Computed values

According to a mean-field microkinetic model on r2SCAN+rVV10//rev-vdW-DF2 (worse than guessing on published processes), plasma-free ALD of Cu metal on Cu(111) by successive pulses of [CuCl]3, NH3 and H2 (doses: 10 Pa for 2 s then 100 Pa for 10 s then 100 Pa for 10 s, with 5 s purges) (remark: this model missed its lab check; growth may be false or begin too cold, as the functionals may put it too far downhill; self-limited growth) has a net growth per cycle (GPC) of Cu at 200 °C of 0.73 atoms/nm², a net growth per cycle (GPC) of Cu at 300 °C of 3.8 atoms/nm² and a net growth per cycle (GPC) of Cu at 400 °C of 7.5 atoms/nm².